DFT results

| Crystal | Case | Theory | Remark | Result |
|---|---|---|---|---|
| aqueous scission of the silicon–nitrogen bond in Si(OH)₃-NHCH₃ (a molecular model for SiCN) by HF in the presence of H₃O⁺ | 3 more waters included explicitly, 1 mol dm⁻³ etchant with its components already associated, proceeds associatively | ωB97M-V/SMD//B3LYP-D4 | this method missed its lab check | electronic energy of the reactant complex relative to the isolated reactants -101.9 kJ mol⁻¹; ΔE_elec of TS1 (Si–F formation, H transfer) vs. separated reactants -90.2 kJ mol⁻¹; electronic energy of the adduct intermediate relative to the separated reactants -152.3 kJ mol⁻¹; E_elec(TS2, Si–N breaking and H transfer) − E_elec(separated reactants) -106.0 kJ mol⁻¹; electronic energy of the product complex relative to the isolated reactants -201.8 kJ mol⁻¹ |
| aqueous-phase scission of the germanium–silicon bond in GeH₂(SiH₃)-SiH₃ (a molecular model for SiGe) by the F⁻ ion | microsolvated by 3 additional H2O, c(etchant) = 1 mol/L, direct path without an adduct | ωB97M-V/SMD//B3LYP-D4 | this method missed its lab check | electronic energy of the reactant complex relative to the isolated reactants -21.7 kJ mol⁻¹; electronic energy of the first transition state relative to the separated reactants (Ge-F forms, Ge-O forms and Ge-Si breaks) 112.5 kJ/mol; electronic energy of the reaction intermediate (bond broken, new group bound to the centre) relative to the isolated reactants 102.4 kJ mol⁻¹; relative electronic energy of TS2 (H transfer, separated reactants as zero) 118.7 kJ mol⁻¹; electronic energy of the product complex relative to the isolated reactants 2.7 kJ mol⁻¹ |
| oxidative attack of aqueous HO₂⁻ on the Si–Ge bond of the SiH₂(OH)–Ge(GeH₃)₃ cluster model of SiGe | stepwise oxidative pathway, 1 M etchant, 3 added explicit waters | ωB97M-V/SMD//B3LYP-D4 | this method missed its lab check | electronic energy of the reactant complex relative to the isolated reactants -72.6 kJ mol⁻¹; electronic energy of the first saddle point (Si–O bond formation) measured from the separated reactants -49.0 kJ mol⁻¹; electronic energy of the adduct intermediate relative to the separated reactants -71.1 kJ mol⁻¹; electronic energy of the second transition state relative to the separated reactants (Ge-O forms, Si-Ge breaks, O-O breaks and H transfer) -55.5 kJ/mol; electronic energy of the product complex relative to the isolated reactants -510.6 kJ mol⁻¹ |
| attack of H₃PO₄(aq) that breaks the Si–N bond of Si(OH)₃-NH₂ (a cluster representing silicon nitride) | 1 further explicit water, etchant at 1 mol/L, associative path | ωB97M-V/SMD//B3LYP-D4 | this method missed its lab check | electronic energy of the reactant complex relative to the isolated reactants -80.0 kJ mol⁻¹; electronic energy of the first saddle point (Si–O bond formation) measured from the separated reactants -75.2 kJ mol⁻¹; electronic energy of the adduct intermediate relative to the separated reactants -117.7 kJ mol⁻¹; E_elec(TS2, Si–N breaking and H transfer) − E_elec(separated reactants) -74.6 kJ mol⁻¹; electronic energy of the product complex relative to the isolated reactants -149.9 kJ mol⁻¹ |